{"compound": "SrMgP3O2N5", "space_group": "P21/c", "system": "at 600 K", "method": "r2SCAN meta-GGA", "a-axis κph within one 100 nm crystallite [W/mK]": 2.2, "b-axis lattice thermal conductivity of a single 100 nm grain [W/mK]": 2.0, "lattice thermal conductivity along the c axis within a single 100 nm grain [W/mK]": 1.8}
{"compound": "Tm2CuB4O10", "space_group": "P21/c", "method": "r²SCAN and HSE06", "band center of the strongest IR absorption [1/cm]": 1124, "IR intensity of the most intense mode [km/mol]": 3659, "total intensity of the IR-active modes [km/mol]": 15336, "highest infrared-active longitudinal optical mode frequency [1/cm]": 1303}